Simulation summary

| crystal | space group | system | functional | atomic volume [Å3/atom] |
|---|---|---|---|---|
| ordered ScSi₀.₂₅Ge₀.₇₅ | P1̄ | P-1 order with 25% unlike pairs | PET-OMAD-S (machine-learned potential) | 18.3 |